{"compound": "UBiLiS₄", "space_group": "Imma", "method": "r²SCAN+rVV10", "electron density of states mass [m_e]": 4.9, "effective density of conduction states at 300 K [per cm³]": 2.7e+20, "distance to the next conduction band of its spin [eV]": 0.00, "hole mass [m_e]": 2.4, "hole density of states mass [m_e]": 6.2, "effective density of valence states at 300 K [per cm³]": 3.9e+20}
{"compound": "Ba2Pd2Au", "space_group": "C2/m", "method": "r2SCAN meta-GGA", "absorption of a small sphere in water (400 to 700 nm) [μm²/μm³]": 19, "absorption of a small sphere in water (700 to 1350 nm) [μm²/μm³]": 8.1}
{"compound": "PdMg₄Ca", "space_group": "Pmma", "method": "r2SCAN meta-GGA", "quadrupole coupling size (Pd) [MHz]": 43.5, "highest NQR line (Pd) [MHz]": 12.8}
{"compound": "CsNaUCl6", "space_group": "P-31c", "method": "r²SCAN+U shifted to the HSE06 gap", "refractive index at long wavelengths": 1.59, "electronic permittivity": 2.52, "refractive index at 589 nm": 1.61, "birefringence at long wavelengths": 0.003, "birefringence at 589 nm": 0.003, "Abbe number": 36}
{"compound": "Bi₃La₂Ca", "space_group": "Immm", "method": "r²SCAN+rVV10", "remark": "metallic, and in good metals electrons carry most of the heat", "bulk over shear modulus": 3.03, "longitudinal sound speed [km/s]": 3.00, "transverse sound speed [km/s]": 1.43, "mean sound speed [km/s]": 1.61, "Debye temperature [K]": 146, "minimum lattice thermal conductivity [W/(m K)]": 0.30}
{"compound": "Pt₃Mn₂Nb", "space_group": "P4/mmm", "method": "r2SCAN meta-GGA", "states at Fermi level with spin-orbit coupling [per eV per atom]": 0.25, "cohesive energy with spin-orbit coupling [eV/atom]": 5.43}
{"compound": "ZnCu₂Y₃", "space_group": "P4/mmm", "method": "r2SCAN meta-GGA", "reflectance (450 nm) [%]": 36, "reflectance (550 nm) [%]": 44, "reflectance (633 nm) [%]": 44, "reflectance (650 nm) [%]": 45}
{"compound": "Ni₈Hf₃Mg", "space_group": "R3m", "method": "r2SCAN meta-GGA", "resistivity times mean free path along worst axis [×10⁻¹⁶ Ω m²]": 22.4}